First-principles data

crystal; space group; system; functional; remark; result
K27Li5Si32; #146; -; hybrid DFT (HSE06); -; net moment 0.00 μB/atom
In16OsMo7O48; Cmmm; -; r2SCANh; -; net moment 0.03 μB/atom
HgGa2O4(210); #227; -; DFT (r2SCAN); may be polar; surface energy 1.10 J/m2
Li3Sr2CuSi2O8; P21212; -; DFT (r2SCAN); -; energy of formation -2.68 eV/atom
Li7SrCo10Al12; #38; -; DFT (r2SCAN); -; volume 14.8 Å³/atom
Rb2In3Re5O20; #15; -; DFT (r2SCAN); -; volume 18.2 Å³/atom
Zr3Te2; #139; -; DFT (LDA); -; "density 7.40 g/cm³; energy above competing phases 88 meV/atom; states at Fermi level 0.59 per eV per atom"
Ni4B3(110); #20; no spin; DFT (r2SCAN); -; surface energy 2.19 J/m2
D022 TiAl3; -; -; RPA on RPBE's orbitals, for r2SCAN's lowest face; -; surface energy by the RPA 1.66 J/m²
W2MoAu2Si5; #129; -; DFT (r2SCAN); -; "density 11.23 g/cm³; energy above competing phases 52 meV/atom; cohesive energy 5.41 eV/atom; states at Fermi level 0.19 per eV per atom"
YAl2Si2; #164; -; DFT (r2SCAN); -; energy of formation -0.41 eV/atom
La3Y2Hf5N10; C2/m; -; DFT (r2SCAN); -; "density 9.81 g/cm³; energy above competing phases 20 meV/atom; cohesive energy 6.83 eV/atom; states at Fermi level 0.24 per eV per atom"